According to PBEsol, Si substituting for In in CrVO4-type InPO4 (Cmcm) (1 in 6) has a substitution energy of 0.25 eV. At the r2SCAN level, Zn substituting for Cu in Pd4Cu (I4/mmm) (1 in 5) shows a substitution energy of -1.24 eV. According to PBEsol, a hafnium atom occupying a scandium lattice site (site 2 of 2) in MgSc4Ag5 (#123) (1 in 16) has a substitution energy of 0.80 eV. At the r2SCAN level, a fluorine atom occupying a boron lattice site in Ta3B2 (#127) (1 in 12) shows a substitution energy of 0.96 eV. At the HSE06 level, a phosphorus atom occupying a sulfur lattice site in Ga2SSeTe (#8) (1 in 6) shows a substitution energy of 1.71 eV. According to HSE06, an iridium atom occupying a silicon lattice site (site 1 of 2) in keatite (SiO2) (1 in 12) (remark: doubtful: the run may have ended in a false, metastable or unconverged electronic or spin state) has a substitution energy of 10.08 eV. According to r2SCAN, a silver atom occupying a strontium lattice site (8-fold site) in Sr3Sn2O7 (#63) (1 in 6) has a substitution energy of 7.38 eV. At the r²SCAN+rVV10 level, a hafnium atom occupying an yttrium lattice site in perovskite YGaO3 (1 in 8) shows a substitution energy of 3.22 eV. According to r²SCAN+D3(BJ)-ATM, a nitrogen atom occupying a tellurium lattice site (12-fold site) in Pd20Te7 (#148) (1 in 7) has a substitution energy of 4.35 eV. According to r2SCAN, a calcium atom occupying a lanthanum lattice site in MgLaPd2Ga (#119) (1 in 5) has a substitution energy of 0.41 eV. At the HSE06 level, a nickel atom occupying a tungsten lattice site in scheelite-type BaWO4 (1 in 8) shows a substitution energy of 11.41 eV. According to SCAN+rVV10, Li substituting for Au (8-fold site) in MgAu6 (P4/mmm) (1 in 24) (remark: doubtful: it includes the strain energy of another functional's geometry) has a substitution energy of -1.04 eV.